DFT (r2SCAN) gives CaLaPd5Si2 (P4/mmm) an abs. cross section per particle volume (small sphere in water, 400–700 nm) of 19 μm²/μm³ and an abs. cross section per particle volume (small sphere in water, 700–1350 nm) of 5.6 μm²/μm³.

DFT (r2SCAN) gives AlNi6Ge (P4/mmm) a ΔHf of -0.29 eV atom⁻¹.

r²SCAN shifted to the HSE06 gap predicts that spinel Rh2CdO4 has a direct optical absorption onset E_onset at 10 μm⁻¹ of 3.00 eV, a direct optical absorption coefficient α at λ = 589 nm of 0.00 per μm and a η_max of an ideal 0.5 μm thick solar cell (direct transitions only) of 5.9 %.

DFT (r2SCAN) gives In7Mg3 (C2/m) a cell volume per atom of 24.0 Å^3/atom.

r²SCAN+rVV10 predicts that Tl2GeCl4F2 (C2/m) has a conduction-band effective mass of 1.30 m_0.

DFT (r2SCAN) gives Np3AcK4O12 (Im-3m) an E(VB) − E(VB−1) in the spin channel of the valence-band maximum of 0.40 eV.

r²SCAN+U+rVV10 predicts that Cr(NH3)F3 (Aem2) has a ΔHf of -1.78 eV atom⁻¹.

DFT (r2SCAN) predicts that Cu4Ca2GeSi3 (P-4m2) has a CIELAB lightness L* of 78, an a* of 6, a b* (CIELAB color) of 21 and a chroma C* of 21.

DFT (r2SCAN) predicts that SnCuY2 (Amm2) has a cell volume per atom of 25.1 Å^3/atom.

r²SCAN+rVV10 predicts that C22H16N2O (P1) has a ΔHf of 0.01 eV atom⁻¹.

DFT (r2SCAN) gives PbTh (I41/amd) a minimum Th–Pb interatomic distance of 3.31 Å.

r²SCAN+rVV10 predicts that C2H6N8O4 (P-1) has a calculated electronic band gap of 2.87 eV.

DFT (r2SCAN) gives Mg5Al (P-62m) an average volume of magnesium atoms by Bader partitioning of 11.6 Å3 and an average volume of aluminum atoms by Bader partitioning of 54.1 Å3.

DFT (r2SCAN) gives InAgSc2 (P4/mmm) a reflectivity for light of wavelength 450 nm of 43 %, a reflectivity for light of wavelength 550 nm of 48 %, a reflectivity for light of wavelength 633 nm of 52 % and a reflectivity for light of wavelength 650 nm of 52 %.

DFT (r2SCAN) predicts that TiRhPtIn (I-4m2) has an average volume of titanium atoms by Bader partitioning of 9.7 Å3, an average volume of rhodium atoms by Bader partitioning of 18.0 Å3, an average volume of platinum atoms by Bader partitioning of 20.8 Å3 and an average volume of indium atoms by Bader partitioning of 14.9 Å3.

r²SCAN+rVV10 predicts that Na2UNp2S6 (C2/m) has a conduction-band effective mass of 1.60 m_0.